First-principles data

- TlSb in Fm-3m, (100) surface: r²SCAN (remark: perhaps lowered by a distortion) surface energy 0.3 J/m²
- CaPtO3 in R-3: r²SCAN share of the positive part of the expansion at 300 K that modes with a negative Grüneisen parameter cancel, by r2SCAN 4 %, mean linear thermal expansion at 300 K in the full quasi-harmonic approximation by r2SCAN 5.5 10⁻⁶/K
- ZrTe2Br5(100) slab in C2/m, no. 12: r2SCAN+rVV10 ionization potential 6.9 eV
- GaAl3O6 in R3, no. 146, temperature: 300, grain: 20: r²SCAN lattice thermal conductivity in its best direction at 300 K by the Boltzmann equation in r2SCAN 19.59 W/(m K), mean lattice thermal conductivity with one isotope of each element at 300 K by the Boltzmann equation in r2SCAN 18.72 W/(m K), share of the heat-carrying phonons' scattering that is by four-phonon collisions at 300 K by the Boltzmann equation in r2SCAN 2.7 %, free path beyond which half of the heat is carried at 300 K by the Boltzmann equation in r2SCAN 80.3 nm, lattice thermal conductivity along a at 300 K by the Boltzmann equation in r2SCAN 18.12 W/(m K), lattice thermal conductivity along b at 300 K by the Boltzmann equation in r2SCAN 18.12 W/(m K)
- TlSbO2 in C2/c: r2SCAN with the gap of HSE06, with independent particles film's extinction coefficient k at 248 nm 1.33, film's refractive index n at 248 nm 2.78
- Cs4HfSe4 in P-43n, no. 218, temperature: 300: r2SCAN+rVV10 lattice thermal conductivity along c at 300 K by the Boltzmann equation in r2SCAN 0.32 W/(m K)
- V2WO8 in P21/c: r2SCAN+U energy of formation -2.2 eV per atom
- Cu2Ge2HI3 in P3m1, no. 156: r2SCAN with independent particles and HSE06's gap, where absorption reaches 1 per μm photon energy at which absorption reaches 1 per μm 0.98 eV
- Nb2O3F3 in I2_13, no. 199: GGA-PBEsol lowest plasma frequency of any direction 2.89 eV, highest plasma frequency of any direction 2.89 eV, plasma frequency along a 2.89 eV, plasma frequency along b 2.89 eV, plasma frequency along c 2.89 eV, root-mean-square Fermi velocity 3.53 10⁵ m/s
- silica in C2, no. 5: r²SCAN electronic permittivity 2.15, lowest optical vibration at Γ 52 cm⁻¹, highest vibration at Γ, with the longitudinal shift 1280 cm⁻¹, mean frequency of the polar vibrations 547 cm⁻¹ [measured: SiO2 (phase not stated): electronic permittivity = 2.3 (from n squared)]
- BaAcScZrO6 in P1: r²SCAN (remark: without LO-TO splitting) top optical phonon 739 cm⁻¹
- germanium selenide in C2/m, no. 12: HSE theoretical band gap 0.6 eV [measured: GeSe (Pnma): band gap = 1.08 eV (indirect)]